DFT results

r2SCAN meta-GGA gives slip along [100] on the (011) plane of molybdenum disilicide (I4/mmm) (between atomic planes 0.98 Å apart) a magnitude of the slip vector of 3.202 angstrom.
r2SCAN meta-GGA gives the γ-line for a rigid shift of 1/2[1-11] on the (110) plane of tungsten disilicide (I4/mmm) (between atomic planes 2.20 Å apart, under 3% compressive strain along the plane's normal, counting the work against that constant stress) a magnitude of the slip vector of 4.514 angstrom.
r2SCAN meta-GGA predicts that slip by 1/6[11-2] on (111) in Al3Sc (Pm-3m) (between atomic planes 2.29 Å apart, under 3% compressive strain along the plane's normal, counting the work against that constant stress) has a magnitude of the slip vector of 1.668 angstrom.
r2SCAN meta-GGA predicts that the γ-line for a rigid shift of 1/6[11-2] on the (111) plane of rhodium (Fm-3m) (under 2% tensile biaxial strain in the plane) has a magnitude of the slip vector of 1.583 angstrom.